{"compound": "the gas-phase dissociative ionization e⁻ + ZnMe2(py) → ZnMe(py) + CH3⁺ + 2 e⁻", "system": "py: pyridine", "method": "B2GP-PLYP-D3(BJ)//ωB97X-D3(BJ)", "remark": "not checked against measurements", "thermochemical threshold at 0 K [eV]": 12.80}
{"compound": "OH at the Se site of a free-standing CdI2-type (1T) ZrSe2 monolayer", "method": "rev-vdW-DF2", "remark": "such values missed their lab check", "(1+/1-) defect level above the top of the valence band [eV]": 0.36, "(1+/1-) defect level below the bottom of the conduction band [eV]": 0.10, "ε(+1/-1) − E_vac [eV]": -5.40}
{"compound": "product complex of the gas-phase silylation Cu(acac)2 + Si2H6 → Cu(SiH3)(acac) + SiH3OC(CH3)(CHC(CH3)(O))", "system": "doublet; acac: acetylacetonate", "method": "r2SCAN-D4//ωB97X-D3(BJ)", "remark": "not checked against measurements", "enthalpy change from the free reactants at 298 K [kJ mol⁻¹]": 25.1}
{"compound": "beta-Si3N4", "space_group": "P63/m", "system": "H_i-P_Si associate, spin-polarized, total moment 1 μB at charge state +1 and 0 μB at charge state 0", "method": "DD-r2SCAN + one-dimensional multiphonon theory with HSE06 coupling", "remark": "it has rearranged away from the named sites; one charge is never the lowest (negative U); such values missed their lab check badly, and real capture can be far faster", "direct nonradiative multiphonon hole capture cross section at T = 300 K, initial charge state 0 [cm²]": 9e-17}
{"compound": "the reactant complex of the gas-phase ligand exchange RhCl(CO)2 + BH3 → RhH(CO)2 + BH2Cl", "system": "singlet", "method": "r2SCAN-D4//ωB97X-D3(BJ)", "remark": "not checked against measurements", "enthalpy change from the free reactants at 298 K [kJ mol⁻¹]": -94.0}
{"compound": "scission of surface-bound CHC into surface-bound CH and a carbon adatom on W(110)", "method": "r2SCAN+rVV10//rev-vdW-DF2", "remark": "the same calculation in rev-vdW-DF2 missed its lab check", "activation energy from the adsorbed reactant [eV]": 1.36}
{"compound": "missing N atom near the interface of a Si4O5N2 film on Si(001)", "system": "a-Si4O5N2 side, 2.1 Å from interface 1, site with 3 Si nearest neighbors", "method": "HSE06 hybrid DFT", "remark": "one site in one model; the defect moves or rebonds away from this site; not converged with the cell's size; this method missed its lab check", "thermodynamic charge-state transition energy (+1/0) from the top of the silicon valence band [eV]": 0.69, "separation of the Si conduction-band bottom from the +1/0 charge-state transition level, E_CBM − ε [eV]": 0.43, "(+1/0) charge transition level above the a-Si4O5N2 VBM [eV]": 3.12, "EC − Et (+1/0, a-Si4O5N2) [eV]": 2.88}
{"compound": "Ru on W's site in free-standing monolayer 2H-WSe2", "method": "r2SCAN+rVV10 + SOC", "remark": "such values missed their lab check", "(2+/1+) defect level above the top of the valence band [eV]": -0.56, "(2+/1+) defect level below the bottom of the conduction band [eV]": 1.97, "ε(+2/+1) − E_vac [eV]": -5.65, "(1+/0) defect level above the top of the valence band [eV]": 0.28, "(1+/0) defect level below the bottom of the conduction band [eV]": 1.13, "ε(+1/0) − E_vac [eV]": -4.81}
{"compound": "hydroxylated β-Ga2O3 substrate, (010) face, OH site density 5.8 nm^-2 (terminal) and 5.8 nm^-2 (bridging)", "system": "reaction OH* + EtSH → SEt* + H2O (surface group's replacement), 1.37 nm² surface cell", "method": "r2SCAN+rVV10", "remark": "not checked against measurements", "Ea from the adsorbed state [eV]": 0.39, "relative energy of the transition state (zero = separated reactants) [eV]": -0.43, "reverse barrier from the adsorbed products [eV]": 0.38, "overall reaction barrier, maximum energy rise from any state to a subsequent state, including product desorption [eV]": 0.62}
{"compound": "reaction Al(iPr-amd)(CH3)* → Al(iPr-amd)* + CH3* on Cu(111)", "system": "iPr-amd: N,N'-diisopropylacetamidinate", "method": "harmonic transition-state theory on rev-vdW-DF2", "remark": "this method missed its lab check on barriers", "log10 of the rate constant of the forward reaction in s⁻¹ at 200 °C": 6.3, "log10 of the rate constant of the forward reaction in s⁻¹ at 300 °C": 7.5, "log10 of the rate constant of the forward reaction in s⁻¹ at 400 °C": 8.3, "log10 of the site-normalized backward rate constant in s⁻¹ at unit coverages, 300 °C": 10.4}
{"compound": "Al3Sc", "space_group": "Pm-3m", "system": "self-supporting film (orientation (111), thickness 1.89 nm), slab of 8 atomic layers, ordered H adlayer (3.5 atoms/nm²) on the top surface", "method": "PBEsol on rescaled r2SCAN geometries", "remark": "this method missed its lab check on elements' work functions", "(Φ_top + Φ_bottom)/2 [eV]": 4.27}
{"compound": "zinc blende Si0.5Ge0.5", "system": "Ta_i, chemically ordered alloy, most stable configuration on the diffusion path", "method": "GGA-PBEsol", "remark": "not checked against measurements", "P_min (q = 0), lowest principal value of the elastic dipole tensor Pij (P > 0 for expansion) [eV]": 3.6, "P2 (q = 0), elastic dipole tensor eigenvalue with P1 ≤ P2 ≤ P3 (positive for expansion) [eV]": 3.6, "maximum eigenvalue of the elastic dipole tensor Pij for q = 0 (positive = expansive) [eV]": 4.8}